First-principles data

r2SCAN predicts that orthorhombic HfSm2S5 (space group Pnma) has a formation energy of -2.2 eV atom⁻¹. r2SCAN predicts that tetragonal La5BaS8 (space group I-4) has a formation energy of -2.5 eV atom⁻¹. r2SCAN gives monoclinic Ta12O33P (space group C2) a formation energy of -3.0 eV atom⁻¹. r2SCAN predicts that Ba3Zn4Al4 (space group I-43m) has a formation energy of -0.2 eV atom⁻¹.